Computed values

Formula & Case & Theory & Remark & Result \\
\hline
Ti-doped ZnO (P63mc, 2.78% of Zn sites substituted, 1.2×10²¹ cm⁻³) & periodic array of neutral dopants, at the undoped r2SCAN lattice, no spin-orbit coupling & r2SCAN & not checked against measurements & Fermi-surface band velocity as a fraction of the undoped band's, corrected for folding by the dopant superlattice 0.96; Fermi-surface spectral weight of the unfolded band 91 %; projection of the band onto Ti atoms at the Fermi surface 4.9 %; pre-doping band weight on the replaced atom at E$_F$ 1.2 % \\
R3m-phase InGaZnO$_4$ doped on the Zn site at Ta/(Ta + Zn) = 25 at.% (3.1×10²¹ Ta atoms/cm³) & crystal with Ga and Zn in separate layers, periodic array of neutral dopants, at the undoped r2SCAN lattice, site symmetry m, no spin-orbit coupling & HSE06 on r2SCAN geometries & not checked against measurements; another form is close in energy, and other methods may prefer it & Fermi-surface band velocity as a fraction of the undoped band's, corrected for folding by the dopant superlattice 1.04; Fermi-surface spectral weight of the unfolded band 86 %; projection of the band onto Ta atoms at the Fermi surface 4.8 %; pre-doping band weight on the replaced atom at E$_F$ 2.0 % \\
F-43m GaAs host with bismuth incorporated at 1.56% of the arsenic lattice positions (3.4×10²⁰ cm⁻³) & periodic array of neutral dopants, at the undoped r2SCAN lattice, no spin-orbit coupling & LAK on r2SCAN geometries & not checked against measurements & zone-folding-corrected conduction-band group velocity relative to the undoped band's, at the Fermi level that one electron per dopant would give 1; retained spectral weight (unfolded conduction band, at the level for 1 electron/dopant) 99 %; site-projected CB weight on Bi (at the filling level for 1 electron/dopant) 0.4 %; projection of the pristine host conduction band onto the atom the dopant replaces, at the Fermi energy assuming one electron per dopant 0.6 % \\
R3m-phase InGaZnO$_4$ doped on the In site at B/(B + In) = 25 at.% (3.1×10²¹ B atoms/cm³) & crystal with Ga and Zn in separate layers, periodic array of neutral dopants, at the undoped r2SCAN lattice, site symmetry m, no spin-orbit coupling & HSE06 on r2SCAN geometries & not checked against measurements; the host is distorted throughout the cell & zone-folding-corrected conduction-band group velocity relative to the undoped band's, at the Fermi level that one electron per dopant would give 0.93; retained spectral weight (unfolded conduction band, at the level for 1 electron/dopant) 77 %; site-projected CB weight on B (at the filling level for 1 electron/dopant) 0.8 %; projection of the pristine host conduction band onto the atom the dopant replaces, at the Fermi energy assuming one electron per dopant 5.7 % \\
P42/mnm SnO$_2$ containing 8.6×10²⁰ H atoms/cm³ in place of 1.56% of the O atoms & periodic array of neutral dopants, at the undoped r2SCAN lattice, no spin-orbit coupling & LAK on r2SCAN geometries & not checked against measurements & Fermi-surface band velocity as a fraction of the undoped band's, corrected for folding by the dopant superlattice 0.84; Fermi-surface spectral weight of the unfolded band 85 %; projection of the band onto H atoms at the Fermi surface 0.6 %; pre-doping band weight on the replaced atom at E$_F$ 0.7 % \\
SiGe (F-43m) with Sb on 6.25% of the Ge sites (1.5×10²¹ cm⁻³) & ordered alloy, periodic array of neutral dopants, at the undoped r2SCAN lattice, no spin-orbit coupling & r2SCAN & not checked against measurements & Fermi-surface band velocity as a fraction of the undoped band's, corrected for folding by the dopant superlattice 1; Fermi-surface spectral weight of the unfolded band 96 %; projection of the band onto Sb atoms at the Fermi surface 8.0 %; pre-doping band weight on the replaced atom at E$_F$ 3.2 % \\
F-43m InAs host with magnesium incorporated at 1.56% of the indium lattice positions (2.8×10²⁰ cm⁻³) & periodic array of neutral dopants, at the undoped r2SCAN+rVV10 lattice, no spin-orbit coupling & LAK on r2SCAN geometries & not checked against measurements & Fermi-surface band velocity as a fraction of the undoped band's, corrected for folding by the dopant superlattice 0.98; Fermi-surface spectral weight of the unfolded band 99 %; projection of the band onto Mg atoms at the Fermi surface 0.2 %; pre-doping band weight on the replaced atom at E$_F$ 0.4 % \\
3C-SiC:Ga (F-43m, [Ga] = 1.5×10²¹ cm⁻³, 3.12% of Si sites) & periodic array of neutral dopants, at the undoped r2SCAN lattice, no spin-orbit coupling & LAK on r2SCAN geometries & not checked against measurements & Fermi-surface band velocity as a fraction of the undoped band's, corrected for folding by the dopant superlattice 0.95; Fermi-surface spectral weight of the unfolded band 76 %; projection of the band onto Ga atoms at the Fermi surface 6.2 %; pre-doping band weight on the replaced atom at E$_F$ 0.9 % \\
InAs (space group F-43m) doped with Si to 1.1×10²¹ cm⁻³ (6.25% substitution of As) & periodic array of neutral dopants, at the undoped r2SCAN+rVV10 lattice, no spin-orbit coupling & HSE06 on r2SCAN geometries & not checked against measurements & Fermi-surface band velocity as a fraction of the undoped band's, corrected for folding by the dopant superlattice 1.04; Fermi-surface spectral weight of the unfolded band 82 %; projection of the band onto Si atoms at the Fermi surface 8.2 %; pre-doping band weight on the replaced atom at E$_F$ 4.5 % \\
F-43m GaAs host with cadmium incorporated at 3.12% of the gallium lattice positions (6.9×10²⁰ cm⁻³) & periodic array of neutral dopants, at the undoped r2SCAN lattice, no spin-orbit coupling & LAK on r2SCAN geometries & not checked against measurements & Fermi-surface band velocity as a fraction of the undoped band's, corrected for folding by the dopant superlattice 0.97; Fermi-surface spectral weight of the unfolded band 84 %; projection of the band onto Cd atoms at the Fermi surface 4.3 %; pre-doping band weight on the replaced atom at E$_F$ 0.9 % \\
R3m-phase InGaZnO$_4$ doped on the In site at Sb/(Sb + In) = 11.1 at.% (1.4×10²¹ Sb atoms/cm³) & crystal with Ga and Zn in separate layers, periodic array of neutral dopants, at the undoped r2SCAN lattice, no spin-orbit coupling & TASK on r2SCAN geometries & not checked against measurements & zone-folding-corrected conduction-band group velocity relative to the undoped band's, at the Fermi level that one electron per dopant would give 0.95; retained spectral weight (unfolded conduction band, at the level for 1 electron/dopant) 82 %; site-projected CB weight on Sb (at the filling level for 1 electron/dopant) 3.1 %; projection of the pristine host conduction band onto the atom the dopant replaces, at the Fermi energy assuming one electron per dopant 2.8 % \\
GaN (P63mc) with Ge on 6.25% of the N sites (2.7×10²¹ cm⁻³) & periodic array of neutral dopants, at the undoped r2SCAN lattice, no spin-orbit coupling & LAK on r2SCAN geometries & not checked against measurements & band velocity relative to the undoped band's (corrected for the array's band folding, valence band, at the level that one hole per dopant would reach) 0.96; spectral weight remaining in the unfolded VB where the Fermi level would lie for one hole per dopant 55 %; share of the band on Ge (valence band, at the level that one hole per dopant would reach) 0.2 %; share of the band on the replaced atom before doping (valence band, at the level that one hole per dopant would reach) 4.7 % \\
P42/mnm SnO$_2$ with [Ce_Sn] = 1.7×10²¹ cm⁻³ (6.25% of Sn sites) & periodic array of neutral dopants, at the undoped r2SCAN lattice, no spin-orbit coupling & TASK on r2SCAN geometries & not checked against measurements & zone-folding-corrected conduction-band group velocity relative to the undoped band's, at the Fermi level that one electron per dopant would give 0.99; retained spectral weight (unfolded conduction band, at the level for 1 electron/dopant) 82 %; site-projected CB weight on Ce (at the filling level for 1 electron/dopant) 3.4 %; projection of the pristine host conduction band onto the atom the dopant replaces, at the Fermi energy assuming one electron per dopant 3.3 % \\
phosphorus-doped 3C-SiC (F-43m) with [P_Si] = 7.6×10²⁰ cm⁻³ (1.56% of that sublattice) & periodic array of neutral dopants, at the undoped r2SCAN lattice, no spin-orbit coupling & HSE06 on r2SCAN geometries & not checked against measurements & Fermi-surface band velocity as a fraction of the undoped band's, corrected for folding by the dopant superlattice 1; Fermi-surface spectral weight of the unfolded band 99 %; projection of the band onto P atoms at the Fermi surface 2.8 %; pre-doping band weight on the replaced atom at E$_F$ 1.1 % \\
diamond-structure Ge (Fd-3m) in which As replaces 1.85% of the atoms (N_As = 8.1×10²⁰ cm⁻³) & periodic array of neutral dopants, at the undoped r2SCAN lattice, no spin-orbit coupling, conduction band edge taken at L & TASK on r2SCAN geometries & not checked against measurements & Fermi-surface band velocity as a fraction of the undoped band's, corrected for folding by the dopant superlattice 0.98; Fermi-surface spectral weight of the unfolded band 73 %; projection of the band onto As atoms at the Fermi surface 7.3 %; pre-doping band weight on the replaced atom at E$_F$ 1.9 % \\
Sb-doped ZnO (P63mc, 2.78% of Zn sites substituted, 1.2×10²¹ cm⁻³) & periodic array of neutral dopants, at the undoped r2SCAN lattice, site symmetry 3m, no spin-orbit coupling & TASK on r2SCAN geometries & not checked against measurements; another form is close in energy, and other methods may prefer it & Fermi-surface band velocity as a fraction of the undoped band's, corrected for folding by the dopant superlattice 0.84; Fermi-surface spectral weight of the unfolded band 73 %; projection of the band onto Sb atoms at the Fermi surface 8.2 %; pre-doping band weight on the replaced atom at E$_F$ 1.2 % \\
In2O3 (Ia-3) with Sc on 3.12% of the In sites (9.5×10²⁰ cm⁻³) & periodic array of neutral dopants, site beside 6 O, at the undoped r2SCAN lattice, site symmetry 2, no spin-orbit coupling & TASK on r2SCAN geometries & not checked against measurements; another form is close in energy, and other methods may prefer it & zone-folding-corrected conduction-band group velocity relative to the undoped band's, at the Fermi level that one electron per dopant would give 0.98; retained spectral weight (unfolded conduction band, at the level for 1 electron/dopant) 98 %; site-projected CB weight on Sc (at the filling level for 1 electron/dopant) 0.4 %; projection of the pristine host conduction band onto the atom the dopant replaces, at the Fermi energy assuming one electron per dopant 1.7 % \\
diamond-structure Si (Fd-3m) in which B replaces 1.56% of the atoms (N_B = 7.7×10²⁰ cm⁻³) & periodic array of neutral dopants, at the undoped r2SCAN lattice, no spin-orbit coupling & HSE06 on r2SCAN geometries & not checked against measurements & Fermi-surface band velocity as a fraction of the undoped band's, corrected for folding by the dopant superlattice 1; Fermi-surface spectral weight of the unfolded band 99 %; projection of the band onto B atoms at the Fermi surface 2.1 %; pre-doping band weight on the replaced atom at E$_F$ 1.6 % \\
heavily Sb-doped 4H-SiC (P6_3mc) with 6.25% substitution on the Si sublattice (3.0×10²¹ cm⁻³) & periodic array of neutral dopants, site beside 4 C (quasi-cubic), at the undoped r2SCAN lattice, site symmetry 3m, no spin-orbit coupling & HSE06 on r2SCAN geometries & not checked against measurements; another form is close in energy, and other methods may prefer it & Fermi-surface band velocity as a fraction of the undoped band's, corrected for folding by the dopant superlattice 1; Fermi-surface spectral weight of the unfolded band 94 %; projection of the band onto Sb atoms at the Fermi surface 19 %; pre-doping band weight on the replaced atom at E$_F$ 4.6 % \\
W-substituted beta-Ga$_2$O$_3$ (C2/m, Ga-site fraction 1.67%, dopant concentration 6.3×10²⁰ cm⁻³) & periodic array of neutral dopants, site beside 6 O, at the undoped r2SCAN lattice, site symmetry m, no spin-orbit coupling & LAK on r2SCAN geometries & not checked against measurements; dopant states pin the Fermi level, so the carrier count is an estimate & zone-folding-corrected conduction-band group velocity relative to the undoped band's, at the Fermi level that one electron per dopant would give 0.99; retained spectral weight (unfolded conduction band, at the level for 1 electron/dopant) 98 %; site-projected CB weight on W (at the filling level for 1 electron/dopant) 1.0 %; projection of the pristine host conduction band onto the atom the dopant replaces, at the Fermi energy assuming one electron per dopant 0.9 % \\
InAs (F-43m) with Sc on 6.25% of the In sites (1.1×10²¹ cm⁻³) & periodic array of neutral dopants, at the undoped r2SCAN+rVV10 lattice, no spin-orbit coupling & HSE06 on r2SCAN geometries & not checked against measurements & zone-folding-corrected conduction-band group velocity relative to the undoped band's, at the Fermi level that one electron per dopant would give 0.95; retained spectral weight (unfolded conduction band, at the level for 1 electron/dopant) 75 %; site-projected CB weight on Sc (at the filling level for 1 electron/dopant) 11 %; projection of the pristine host conduction band onto the atom the dopant replaces, at the Fermi energy assuming one electron per dopant 3.3 % \\
F-43m SiGe host with bismuth incorporated at 1.56% of the silicon lattice positions (3.7×10²⁰ cm⁻³) & ordered alloy, periodic array of neutral dopants, at the undoped r2SCAN lattice, no spin-orbit coupling & HSE06 on r2SCAN geometries & not checked against measurements & Fermi-surface band velocity as a fraction of the undoped band's, corrected for folding by the dopant superlattice 0.96; Fermi-surface spectral weight of the unfolded band 76 %; projection of the band onto Bi atoms at the Fermi surface 6.9 %; pre-doping band weight on the replaced atom at E$_F$ 0.7 % \\
Si$_3$Ge:Sb (P-4m2, 12.5% of Ge sites, [Sb] = 1.5×10²¹ cm⁻³) & ordered alloy, periodic array of neutral dopants, at the undoped r2SCAN lattice, no spin-orbit coupling & TASK on r2SCAN geometries & not checked against measurements & Fermi-surface band velocity as a fraction of the undoped band's, corrected for folding by the dopant superlattice 1.02; Fermi-surface spectral weight of the unfolded band 97 %; projection of the band onto Sb atoms at the Fermi surface 9.4 %; pre-doping band weight on the replaced atom at E$_F$ 4.5 % \\
SiGe (space group F-43m) doped with Bi to 1.5×10²¹ cm⁻³ (6.25% substitution of Ge) & ordered alloy, periodic array of neutral dopants, at the undoped r2SCAN lattice, no spin-orbit coupling & r2SCAN & not checked against measurements & Fermi-surface band velocity as a fraction of the undoped band's, corrected for folding by the dopant superlattice 1.02; Fermi-surface spectral weight of the unfolded band 83 %; projection of the band onto Bi atoms at the Fermi surface 9.1 %; pre-doping band weight on the replaced atom at E$_F$ 3.2 % \\
P42/mnm SnO$_2$ with [W_Sn] = 1.7×10²¹ cm⁻³ (6.25% of Sn sites) & periodic array of neutral dopants, at the undoped r2SCAN lattice, no spin-orbit coupling & LAK on r2SCAN geometries & not checked against measurements; dopant states pin the Fermi level, so the carrier count is an estimate & band velocity relative to the undoped band's (corrected for the array's band folding, conduction band, at the level that 0.5 electrons per dopant would reach) 0.96; spectral weight kept by the unfolded band (conduction band, at the level that 0.5 electrons per dopant would reach) 92 %; share of the band on W (conduction band, at the level that 0.5 electrons per dopant would reach) 2.5 %; share of the band on the replaced atom before doping (conduction band, at the level that 0.5 electrons per dopant would reach) 3.5 % \\
SiGe (F-43m) with Pb on 3.12% of the Ge sites (7.3×10²⁰ cm⁻³) & ordered alloy, periodic array of neutral dopants, at the undoped r2SCAN lattice, no spin-orbit coupling & LAK on r2SCAN geometries & not checked against measurements & zone-folding-corrected conduction-band group velocity relative to the undoped band's, at the Fermi level that one electron per dopant would give 1; retained spectral weight (unfolded conduction band, at the level for 1 electron/dopant) 96 %; site-projected CB weight on Pb (at the filling level for 1 electron/dopant) 2.2 %; projection of the pristine host conduction band onto the atom the dopant replaces, at the Fermi energy assuming one electron per dopant 1.7 % \\
diamond-structure Ge (Fd-3m) in which Sn replaces 0.463% of the atoms (N_Sn = 2.0×10²⁰ cm⁻³) & periodic array of neutral dopants, at the undoped r2SCAN lattice, no spin-orbit coupling, conduction band edge taken at L & LAK on r2SCAN geometries & not checked against measurements & zone-folding-corrected conduction-band group velocity relative to the undoped band's, at the Fermi level that one electron per dopant would give 1; retained spectral weight (unfolded conduction band, at the level for 1 electron/dopant) 99 %; site-projected CB weight on Sn (at the filling level for 1 electron/dopant) 0.3 %; projection of the pristine host conduction band onto the atom the dopant replaces, at the Fermi energy assuming one electron per dopant 0.5 % \\
Ta-doped 2H-MoSe$_2$ (P63/mmc) with 3.12% of Mo sites substituted (5.0×10²⁰ cm⁻³) & bulk layered crystal, periodic array of neutral dopants, at the undoped r2SCAN+rVV10 lattice, no spin-orbit coupling & TASK on r2SCAN+rVV10 geometries & not checked against measurements & Fermi-surface band velocity as a fraction of the undoped band's, corrected for folding by the dopant superlattice 0.96; Fermi-surface spectral weight of the unfolded band 74 %; projection of the band onto Ta atoms at the Fermi surface 5.7 %; pre-doping band weight on the replaced atom at E$_F$ 2.2 % \\
InGaZnO4 (R3m) with Sc on 25% of the In sites (3.1×10²¹ cm⁻³) & crystal with Ga and Zn in separate layers, periodic array of neutral dopants, at the undoped r2SCAN lattice, no spin-orbit coupling & LAK on r2SCAN geometries & not checked against measurements & zone-folding-corrected conduction-band group velocity relative to the undoped band's, at the Fermi level that one electron per dopant would give 0.95; retained spectral weight (unfolded conduction band, at the level for 1 electron/dopant) 92 %; site-projected CB weight on Sc (at the filling level for 1 electron/dopant) 3.3 %; projection of the pristine host conduction band onto the atom the dopant replaces, at the Fermi energy assuming one electron per dopant 5.9 % \\
β-Ga2O3 (C2/m) with Sc on 8.33% of the Ga sites (3.2×10²¹ cm⁻³) & periodic array of neutral dopants, site beside 6 O, at the undoped r2SCAN lattice, no spin-orbit coupling & HSE06 on r2SCAN geometries & not checked against measurements & zone-folding-corrected conduction-band group velocity relative to the undoped band's, at the Fermi level that one electron per dopant would give 0.96; retained spectral weight (unfolded conduction band, at the level for 1 electron/dopant) 92 %; site-projected CB weight on Sc (at the filling level for 1 electron/dopant) 3.1 %; projection of the pristine host conduction band onto the atom the dopant replaces, at the Fermi energy assuming one electron per dopant 4.1 % \\
Si-doped ZnO (P63mc, 2.78% of Zn sites substituted, 1.2×10²¹ cm⁻³) & periodic array of neutral dopants, at the undoped r2SCAN lattice, no spin-orbit coupling & r2SCAN & not checked against measurements & Fermi-surface band velocity as a fraction of the undoped band's, corrected for folding by the dopant superlattice 0.99; Fermi-surface spectral weight of the unfolded band 96 %; projection of the band onto Si atoms at the Fermi surface 0.7 %; pre-doping band weight on the replaced atom at E$_F$ 1.2 % \\
germanium (space group Fd-3m) with a substitutional lead concentration of 1.4×10²¹ atoms/cm³ (3.12 at.%) & periodic array of neutral dopants, at the undoped r2SCAN lattice, no spin-orbit coupling, conduction band edge taken at L & TASK on r2SCAN geometries & not checked against measurements & zone-folding-corrected conduction-band group velocity relative to the undoped band's, at the Fermi level that one electron per dopant would give 1.01; retained spectral weight (unfolded conduction band, at the level for 1 electron/dopant) 95 %; site-projected CB weight on Pb (at the filling level for 1 electron/dopant) 3.4 %; projection of the pristine host conduction band onto the atom the dopant replaces, at the Fermi energy assuming one electron per dopant 3.1 % \\